First-principles data

(1 0 0) BaNiSi surface (P4/nmm), 6.0 Å thick layer by DFT (r2SCAN) -> E_surf 0.81 J/m2
Ta2RuN3 (P-62m), (10-10) surface, 13.3 Å film by r2SCAN+SOC -> E_surf 3.21 J/m2
(1 1 0) Mg₃Y₄Ru₂ surface (P2/m), 3.4 Å thick layer by SevenNet-0 (machine-learned potential) -> E_surf 0.87 J/m2
(1 1 0) Ag₃Cu₇ surface (P4mm), 3.9 Å thick layer by MEAM (force field) -> E_surf 1.12 J/m2